First-principles data

Formula & Space group & Case & Theory & Result \\
\hline
monoclinic WO3 & P21/c & Sn substituting for W (site 1 of 2), 1 in 8 & r²SCAN & lattice parameter a 7.711 Å; lattice constant b 7.664 Å; c-axis lattice parameter 10.88 Å; average bond length at the dopant site (6 nearest neighbors) 2.019 Å; atomic volume change ΔΩ/Ω$_{0}$ 5.346 % \\
Sn$_{2}$ZrO$_{6}$ & P-31m & Sc substitutional on Zr, 1-in-6 replacement & r²SCAN & lattice parameter a 5.280 Å; c-axis lattice parameter 4.557 Å; average bond length at the dopant site (6 nearest neighbors) 2.152 Å; atomic volume change ΔΩ/Ω$_{0}$ 0.029 % \\
SnSrO$_{3}$ & Imma & Si substitutional on Sn, Si doping level: 25% & HSE06 & lattice parameter a 5.583 Å; lattice constant b 7.880 Å; c-axis lattice parameter 5.612 Å; average bond length at the dopant site (6 nearest neighbors) 1.850 Å; atomic volume change ΔΩ/Ω$_{0}$ -6.474 % \\
Zn3GeTe2F6 & C2 & - & r²SCAN & lattice parameter a 12.85 Å; lattice constant b 7.031 Å; c-axis lattice parameter 4.533 Å; β (conventional cell) 94.61 deg \\
ordered Sc$_{0.5}$In$_{0.5}$N & Pmma & - & r²SCAN & lattice parameter a 6.459 Å; lattice constant b 3.249 Å; c-axis lattice parameter 9.156 Å; volumetric mass density 6.492 g cm⁻³; average nearest-neighbor distance ⟨d$_{NN}$⟩ 2.251 Å; separation of the closest pair of atoms 2.203 Å \\
AlAuScLi & F-43m & Lu substitutional on Sc, 1-in-8 replacement & r²SCAN & lattice parameter a 6.421 Å; average bond length at the dopant site (8 nearest neighbors) 2.824 Å; atomic volume change ΔΩ/Ω$_{0}$ 0.954 % \\
TiO$_{2}$-II & Pbcn & Gd substitutional on Ti, 1-in-8 replacement & GGA-PBEsol & lattice parameter a 4.639 Å; lattice constant b 5.551 Å; c-axis lattice parameter 4.976 Å; average bond length at the dopant site (6 nearest neighbors) 2.226 Å; atomic volume change ΔΩ/Ω$_{0}$ 5.300 % \\
AlSc$_{5}$YN$_{7}$ & Cm & P substitutional on N (site 2 of 7), 1-in-14 replacement & r²SCAN & lattice parameter a 14.38 Å; lattice constant b 3.233 Å; c-axis lattice parameter 8.018 Å; average bond length at the dopant site (6 nearest neighbors) 2.490 Å; atomic volume change ΔΩ/Ω$_{0}$ 5.938 % \\
Cu3Ru3Ir2 & P-3m1 & - & r²SCAN & lattice parameter a 5.361 Å; c-axis lattice parameter 8.494 Å; volumetric mass density 13.79 g cm⁻³; average nearest-neighbor distance ⟨d$_{NN}$⟩ 2.589 Å; mean interatomic distance between iridium and its 12 nearest neighbouring atoms 2.661 Å \\
CuCa$_{2}$O$_{3}$ & Immm & H substitutional on O (next to 1 Cu), H doping level: 16.7% & r²SCAN & lattice parameter a 3.222 Å; lattice constant b 3.763 Å; c-axis lattice parameter 12.42 Å; mean dopant–nearest-neighbour distance 2.121 Å; atomic volume change ΔΩ/Ω$_{0}$ 1.282 % \\
anti-ThCr2Si2-type BiLa$_{2}$O$_{2}$ & - & Se substitutional on O, 1-in-10 replacement & r²SCAN & lattice parameter a 4.158 Å; c-axis lattice parameter 14.37 Å; average bond length at the dopant site (4 nearest neighbors) 2.728 Å; atomic volume change ΔΩ/Ω$_{0}$ 4.963 % \\
C15 Co$_{2}$Ti & Fd-3m & Nb substitutional on Ti, 1-in-8 replacement & r²SCAN & lattice parameter a 6.591 Å; average bond length at the dopant site (16 nearest neighbors) 2.773 Å; atomic volume change ΔΩ/Ω$_{0}$ 0.566 % \\